| Crystal | Space group | Method | Result | lab value |
|---|---|---|---|---|
| GeTi7 | #187 | r²SCAN | density 5.10 g/cm³; energy above competing phases 31 meV/atom; cohesive energy 4.80 eV/atom; states at Fermi level 0.52 per eV per atom | - |
| AlNbTi4 | #51 | r²SCAN | density 5.07 g/cm³; energy above competing phases 20 meV/atom; cohesive energy 4.97 eV/atom; states at Fermi level 0.78 per eV per atom | - |
| Al5PSr3 | #38 | r²SCAN | density 2.99 g/cm³; energy above competing phases 65 meV/atom; cohesive energy 3.45 eV/atom; states at Fermi level 0.33 per eV per atom | - |
| ErFeZn2 | P-1 | r²SCAN | density 8.42 g/cm³; energy above competing phases 52 meV/atom; states at Fermi level 0.51 per eV per atom | - |
| BaIrTe3 | #62 | r2SCAN+rVV10 | density 7.92 g/cm³; energy above competing phases 138 meV/atom; cohesive energy 4.38 eV/atom; states at Fermi level 0.55 per eV per atom | - |
| Al3O6Sc | #164 | r²SCAN | density 3.79 g/cm³; energy above competing phases 313 meV/atom; cohesive energy 6.32 eV/atom | - |
| BaO5RuSn | #160 | r²SCAN | density 7.10 g/cm³; energy above competing phases 58 meV/atom | - |
| GeO7V2 | #167 | r2SCAN+rVV10 | density 3.20 g/cm³; energy above competing phases 27 meV/atom; cohesive energy 5.68 eV/atom | - |
| Cu2In | Fd-3m | r²SCAN | density 9.17 g/cm³; cohesive energy 3.43 eV/atom; states at Fermi level 0.221 per eV per atom | - |
| BaNiO6Si2 | #139 | GGA-PBEsol | density 4.30 g/cm³; energy above competing phases 39 meV/atom | - |
| B2FeMo2 | #127 | r²SCAN | density 8.50 g/cm³; energy above competing phases -32 meV/atom; cohesive energy 6.11 eV/atom; states at Fermi level 0.38 per eV per atom | density 8.441 g/cm³ |
| Al4GeC2 | C2/m | r²SCAN | density 3.15 g/cm³; energy above competing phases 173 meV/atom; cohesive energy 4.76 eV/atom | - |
| Al2MoO6 | #14 | r²SCAN | density 4.38 g/cm³; energy above competing phases 67 meV/atom; cohesive energy 6.03 eV/atom | - |
| CsZr3F13 | P-3m1 | r2SCAN+rVV10 | density 4.19 g/cm³; cohesive energy 5.75 eV/atom | - |
| FeNbSn4 | #125 | r²SCAN | density 8.16 g/cm³; cohesive energy 3.93 eV/atom; states at Fermi level 0.692 per eV per atom | - |
| beta-AlCo | - | r²SCAN | density 6.27 g/cm³; cohesive energy 4.70 eV/atom; states at Fermi level 0.182 per eV per atom | density 6.14 g/cm³ (B2, from lattice parameters) |
| BiNbO4 | #14 | r2SCAN+rVV10 | density 7.23 g/cm³; cohesive energy 5.79 eV/atom | BiNbO4 (phase not stated): density 7.297 g/cm³ (from XRD lattice parameters) |
| NiMnTi2N4 | Pmmn | r²SCAN | density 5.16 g/cm³; energy above competing phases 115 meV/atom; cohesive energy 5.58 eV/atom; states at Fermi level 0.23 per eV per atom | - |
| NaGaSn | F-43m | r2SCAN+rVV10 | density 4.94 g/cm³; energy above competing phases 38 meV/atom; cohesive energy 2.75 eV/atom; states at Fermi level 0.05 per eV per atom | - |
| GeS4Te | #5 | r2SCAN+rVV10 | density 3.55 g/cm³; energy above competing phases 128 meV/atom; cohesive energy 3.22 eV/atom | - |
| AuO2Sb | #2 | r2SCAN+rVV10 | density 10.13 g/cm³; energy above competing phases 66 meV/atom; cohesive energy 4.19 eV/atom; states at Fermi level 0.08 per eV per atom | - |
| Rh3SbTe5 | #8 | r2SCAN+rVV10 | density 8.37 g/cm³; energy above competing phases 54 meV/atom; cohesive energy 4.10 eV/atom; states at Fermi level 0.40 per eV per atom | - |
| Ga2GeTe4 | #5 | r2SCAN+rVV10 | density 5.41 g/cm³; energy above competing phases 76 meV/atom; cohesive energy 3.09 eV/atom | - |
| AlFe2Os | #74 | r²SCAN | density 10.53 g/cm³; energy above competing phases 79 meV/atom; cohesive energy 5.42 eV/atom; states at Fermi level 0.42 per eV per atom | - |